Calculated properties

Calculations on an Ag-for-Zn substitution in tetragonal zinc thiogallate (ZnGa2S4) in P-42m, no. 111 (1 in 4) with DFT (r2SCAN) yield a net spin moment of the cell of 1 μB and a largest spin moment on one atom of 0.144 μB. Calculations on a Ni-for-Co substitution (next to 6 Co, 2 Ge and 3 Si) in trigonal Co7Ge3Si in P3m1, no. 156 (1 in 21) with DFT (r2SCAN) (remark: doubtful) yield a net spin moment of the cell of 17.61 μB. With DFT-PBEsol, we obtain for a Si-for-Fe substitution (site 1 of 2) in h-ferrosoferric oxide in Cmcm, no. 63 (1 in 18) (remark: not the ground state; doubtful: the cells may be in different spin or electronic states, so their differences needn't come from the stated change) a net spin moment of the cell of 65.79 μB and a largest spin moment on one atom of 3.658 μB. Calculations on a neutral Cs self-interstitial in trigonal MnCsO6At in P312, no. 149 (27-atom cell) with revM06 yield a net spin moment of the cell of 8 μB and a largest spin moment on one atom of 3.029 μB. Calculations on a Ba-for-Sr substitution (site 3 of 3) in monoclinic Ru2CaSr3O9 in P21/c, no. 14 (1 in 12) with DFT (r2SCAN) (remark: not the ground state) yield a net spin moment of the cell of 24 μB and a largest spin moment on one atom of 1.698 μB. Calculations on a Nb-for-Hf substitution in monoclinic Hf2BiNaO6 in C2/m, no. 12 (1 in 6) with DFT-PBEsol yield a net spin moment of the cell of 1 μB. Calculations on a neutral Sr vacancy in monoclinic SrCsN9 in C2/c, no. 15 (44-atom cell) with r2SCAN+D3(BJ) yield a net spin moment of the cell of 2 μB and a largest spin moment on one atom of 0.179 μB. With r2SCAN+rVV10, we obtain for a neutral Mg vacancy in cubic MnMgRb2F6 in Fm-3m, no. 225 (40-atom cell) a net spin moment of the cell of 18 μB and a largest spin moment on one atom of 4.447 μB. Calculations on Br substituting for O in zircon-type LuVO4 in I41/amd (1 in 24) with DFT-PBEsol yield a net spin moment of the cell of 1 μB and a largest spin moment on one atom of 0.650 μB. With DFT (r2SCAN), we obtain for a H-for-O substitution (site 1 of 5) in triclinic CaGe2O5 (1 in 20) a net spin moment of the cell of 1 μB and a largest spin moment on one atom of 0.154 μB. Calculations on Be substituting for Si in α-cristobalite SiO2 in P41212 (1 in 8) with DFT-PBEsol yield a net spin moment of the cell of 2 μB and a largest spin moment on one atom of 0.393 μB. With TASK, we obtain for Hf substituting for La (site 2 of 2) in CaLa2ZrO6 in R3 (1 in 6) a net spin moment of the cell of 1 μB and a largest spin moment on one atom of 0.395 μB.